Within ωB97M-V//PBE0-D3(BJ), the gas-phase reaction Rh(C5Me5)(cod) + H2 → RhH(cod) + C5Me5H (cod: 1,5-cyclooctadiene) (remark: not checked against measurements) is found to have a heat of reaction at 298 K (ΔH, negative if exothermic) of 218.3 kJ/mol, a reaction Gibbs free energy at 298 K and 1 bar of 194 kJ/mol, a reaction Gibbs free energy at 500 K and 1 bar of 177 kJ/mol and a reaction Gibbs free energy at 700 K and 1 bar of 161 kJ/mol.

Within rev-vdW-DF2//PBE0-D3(BJ), the gas-phase reaction Si(CH3)3(N(C(CH3)(NCH3))(CH3)) → HMe-amd + Si(CH2)(CH3)2 (HMe-amd: N,N'-dimethylacetamidine) (remark: not checked against measurements) is found to have a ΔH<sub>rxn</sub> at 298 K of 243.6 kJ/mol.

the gas-phase reaction As(NEt2)3 + H2O → As(NEt2)2(OH) + HNEt2 was studied in CCSD(T)//PBE0-D3(BJ) (remark: not checked against measurements), where its heat of reaction at 298 K (ΔH, negative if exothermic) equals -18.6 kJ/mol.

Within PBE0-D3(BJ)//ωB97X-D3(BJ), the gas-phase ligand exchange Ti(N(CH3)2)4 + SiH2Cl2 → Ti(N(CH3)2)3Cl + SiH2ClN(CH3)2 (remark: not checked against measurements) is found to have a heat of reaction ΔH at 298 K of -86.3 kJ/mol.

Within r2SCAN-D4//PBE0-D3(BJ), the gas-phase reaction TeHMe → Te + CH4 (remark: not checked against measurements; spin-orbit coupling is treated only roughly) is found to have a heat of reaction at 298 K (ΔH, negative if exothermic) of 59.3 kJ/mol.

the gas-phase reaction MoCl5 + NH3 → MoCl4(NH2) + HCl was studied in CCSD(T)//PBE0-D3(BJ) (remark: not checked against measurements), where its heat of reaction at 298 K (ΔH, negative if exothermic) equals -24.9 kJ/mol.

Within PW6B95-D3(BJ)//ωB97X-D3(BJ), the gas-phase conversion of MoF<sub>6</sub> to Mo(SiH<sub>3</sub>)F<sub>5</sub> via silylation by Si<sub>2</sub>H<sub>6</sub> with release of SiH<sub>3</sub>F (remark: not checked against measurements) is found to have a heat of reaction ΔH at 298 K of -52.5 kJ/mol.

the gas-phase reaction WCl3 → WCl2 + Cl was studied in RPBE//PBE0-D3(BJ) (remark: a ground state's spin is unsure), where its ΔH<sub>rxn</sub> at 298 K equals 413.6 kJ/mol.

the metathesis reaction TaF<sub>5</sub> + TiCl<sub>4</sub> → TaClF<sub>4</sub> + TiCl<sub>3</sub>F in the gas phase was studied in PBE0-D3(BJ)//ωB97X-D3(BJ) (remark: not checked against measurements), where its heat of reaction ΔH at 298 K equals 6.1 kJ/mol.

Within CCSD(T)//ωB97X-D3(BJ), the gas-phase reaction between SiCl(CH<sub>3</sub>)<sub>3</sub> and SiCl<sub>2</sub> yielding the insertion product CH<sub>3</sub>SiCl(CH<sub>3</sub>)SiCl<sub>2</sub>CH<sub>3</sub> is found to have a heat of reaction ΔH at 298 K of -144.4 kJ/mol.

Within CCSD(T)//ωB97X-D3(BJ), the homogeneous gas reaction SiH<sub>2</sub>I<sub>2</sub> + CH<sub>3</sub> → SiH<sub>2</sub>I + CH<sub>3</sub>I (abstraction route) is found to have a heat of reaction ΔH at 298 K of 66.7 kJ/mol.

the gas-phase reaction Mo(OMe)6 + H2O → Mo(OH)(OMe)5 + MeOH was studied in ωB97M-V//PBE0-D3(BJ) (remark: not checked against measurements), where its heat of reaction at 298 K (ΔH, negative if exothermic) equals 15.0 kJ/mol, its reaction Gibbs free energy at 298 K and 1 bar equals 10 kJ/mol, its reaction Gibbs free energy at 500 K and 1 bar equals 5 kJ/mol and its reaction Gibbs free energy at 700 K and 1 bar equals 0.0 kJ/mol.

Within r2SCAN-D4//PBE0-D3(BJ), the gas-phase reaction ZnMe(NEtMe) → ZnMe(NHMe) + C2H4 (remark: not checked against measurements) is found to have a heat of reaction at 298 K (ΔH, negative if exothermic) of 90.3 kJ/mol.

the gas-phase reaction CH3C(CH3)NC(CH3)O → CH3C(CH3)N + CH3CO was studied in rev-vdW-DF2//PBE0-D3(BJ) (remark: not checked against measurements), where its ΔH<sub>rxn</sub> at 298 K equals 318.3 kJ/mol.

the gas-phase reaction WOCl3 → WCl3 + O was studied in RPBE//PBE0-D3(BJ) (remark: not checked against measurements), where its ΔH<sub>rxn</sub> at 298 K equals 681.9 kJ/mol.

the metathesis reaction RhF<sub>6</sub> + Al(CH<sub>3</sub>)<sub>3</sub> → Rh(CH<sub>3</sub>)F<sub>5</sub> + Al(CH<sub>3</sub>)<sub>2</sub>F in the gas phase was studied in PW6B95-D3(BJ)//ωB97X-D3(BJ) (remark: not checked against measurements; a species has a lower, rearranged form; a species is a high-lying quartet, not what would really form), where its heat of reaction ΔH at 298 K equals -280.0 kJ/mol.

the gas-phase reaction Ta(CH3O)5 → Ta(CH3O)4 + CH3O was studied in ωB97M(2)//PBE0-D3(BJ) (remark: not checked against measurements), where its ΔH<sub>rxn</sub> at 298 K equals 434.0 kJ/mol.

the gas-phase reaction MoO2Br2 + SiH(OSiH3)3 → MoH(O)(OSi(OSiH3)3)Br2 (second reactant: a molecular model of a hydride; surface modeled: silica) was studied in PBE0-D3(BJ)//ωB97X-D3(BJ) (remark: not checked against measurements), where its heat of reaction ΔH at 298 K equals -91.5 kJ/mol.

the gas-phase reaction PdCp(allyl) + HF → Pd(allyl)F + CpH was studied in ωB97M-V//PBE0-D3(BJ) (remark: not checked against measurements), where its heat of reaction at 298 K (ΔH, negative if exothermic) equals 102.5 kJ/mol, its reaction Gibbs free energy at 298 K and 1 bar equals 90 kJ/mol, its reaction Gibbs free energy at 500 K and 1 bar equals 81 kJ/mol and its reaction Gibbs free energy at 700 K and 1 bar equals 74 kJ/mol.

the gas-phase reaction NH3 + Si(OCH3)(OSiH3)3 → Si(OH)(OSiH3)3 + CH3NH2 (second reactant: a molecular model of a methoxy group; surface modeled: silica) was studied in PW6B95-D3(BJ)//ωB97X-D3(BJ) (remark: not checked against measurements), where its heat of reaction ΔH at 298 K equals -7.9 kJ/mol.

Within PBE0-D3(BJ), the gas-phase reaction Al(OEt)3 + HF → AlF(OEt)2 + EtOH (remark: not checked against measurements) is found to have a heat of reaction at 298 K (ΔH, negative if exothermic) of -43.8 kJ/mol and a reaction entropy ΔS<sub>r</sub> (298 K, 1 bar) of 39 J/(mol K).

the gas-phase oxidative addition NiCl2 + Si2H6 → Ni(SiH3)2Cl2 was studied in r2SCAN-D4//ωB97X-D3(BJ) (remark: the same calculation in ωB97M-V missed its lab check on transition metals' reaction enthalpies), where its heat of reaction ΔH at 298 K equals -65.9 kJ/mol.

the gas-phase protolysis Ru(EtCp)(dmpd) + N2H4 → Ru(NH2NH)(EtCp) + Hdmpd (Hdmpd: 2,4-dimethyl-1,3-pentadiene, dmpd: 2,4-dimethylpentadienyl) was studied in r2SCAN-D4//ωB97X-D3(BJ) (remark: the same calculation in ωB97M-V missed its lab check on transition metals' reaction enthalpies), where its heat of reaction ΔH at 298 K equals 144.4 kJ/mol.

Within ωB97M(2)//PBE0-D3(BJ), the gas-phase reaction ZnH(iPr) → ZnH2 + propene (remark: not checked against measurements) is found to have a heat of reaction at 298 K (ΔH, negative if exothermic) of 86.3 kJ/mol.

the metathesis reaction MoF<sub>6</sub> + Al(CH<sub>3</sub>)<sub>3</sub> → Mo(CH<sub>3</sub>)F<sub>5</sub> + Al(CH<sub>3</sub>)<sub>2</sub>F in the gas phase was studied in PW6B95-D3(BJ)//ωB97X-D3(BJ) (remark: not checked against measurements), where its heat of reaction ΔH at 298 K equals -82.7 kJ/mol.

Within r2SCAN-D4//ωB97X-D3(BJ), WO₂Cl₂ + H₂ → W(OH)₂Cl₂ (addition, gas phase) (remark: not checked against measurements; strong spin-orbit coupling is left out) is found to have a heat of reaction ΔH at 298 K of 136.0 kJ/mol.

the gas-phase conversion of TaF<sub>5</sub> to Ta(SiCl<sub>3</sub>)F<sub>4</sub> via silylation by SiHCl<sub>3</sub> with release of HF was studied in PW6B95-D3(BJ)//ωB97X-D3(BJ) (remark: not checked against measurements), where its heat of reaction ΔH at 298 K equals 171.1 kJ/mol.

the gas-phase reaction InEt → InH + C2H4 was studied in PBE0-D3(BJ) (remark: not checked against measurements), where its heat of reaction at 298 K (ΔH, negative if exothermic) equals 115.3 kJ/mol and its reaction entropy ΔS<sub>r</sub> (298 K, 1 bar) equals 121 J/(mol K).

Within r2SCAN-D4//PBE0-D3(BJ), the gas-phase reaction Hf(NMe2)3(StBu) → Hf(NMe2)3(SH) + Me2C=CH2 (remark: not checked against measurements) is found to have a heat of reaction at 298 K (ΔH, negative if exothermic) of 62.7 kJ/mol.

the gas-phase reaction MoHI2 → MoI + HI was studied in ωB97M(2)//PBE0-D3(BJ) (remark: not checked against measurements), where its heat of reaction at 298 K (ΔH, negative if exothermic) equals 195.9 kJ/mol.

Within PBE0-D3(BJ), the gas-phase reaction Ca(NEt2)2 → CaH(NEt2) + EtN=CHMe (remark: not checked against measurements) is found to have a heat of reaction at 298 K (ΔH, negative if exothermic) of 167.4 kJ/mol and a reaction entropy ΔS<sub>r</sub> (298 K, 1 bar) of 194 J/(mol K).

Within optB88-vdW//PBE0-D3(BJ), the gas-phase reaction Mo((CH3)3CN)2(N(CH3)2)2 → Mo((CH3)3CN)(N(CH3)2)2 + (CH3)3CN (remark: not checked against measurements; a ground state's spin is unsure; a species has a lower, rearranged form) is found to have a ΔH<sub>rxn</sub> at 298 K of 495.6 kJ/mol.